DFT results

Compound & Case & Method & Remark & Result \\
\hline
Al_Hf in a stack of (001)-oriented m-HfO$_{2}$ between (111)-oriented TiN electrodes & in m-HfO$_{2}$, 3.1 Å from the outermost atomic plane of the electrode at interface 1, coordinated by 6 O, 6.3×10¹³ cm⁻² & PBEsol & one site in one model; not checked against measurements & defect formation energy with E$_{F}$ at the electrode's Fermi level, referenced to bulk fcc Al and hcp Hf 1.19 eV \\
Al_Zr in a stack of (010)-oriented m-ZrO$_{2}$ between (001)-oriented TiN electrodes & in m-ZrO$_{2}$, 10.7 Å from the outermost atomic plane of the electrode at interface 2, coordinated by 7 O, 9.2×10¹³ cm⁻² & r2SCAN & one site in one model; includes a wider rearrangement of the stack; not checked against measurements & defect formation energy with E$_{F}$ at the electrode's Fermi level, referenced to bulk fcc Al and hcp Zr 1.54 eV \\
O-site H in TiN(111)/o-phase Hf$_{0.5}$Zr$_{0.5}$O$_{2}$/TiN(111) & 0.9 Å from the outermost electrode layer at interface 1, site with 3 Ti + 1 Zr nearest neighbours, areal density 6.3×10¹³ cm⁻² & r2SCAN & one site in one model; far spins add noise; not checked against measurements & defect formation energy at the electrode Fermi level, referenced to H$_{2}$ and O$_{2}$ molecules 4.99 eV \\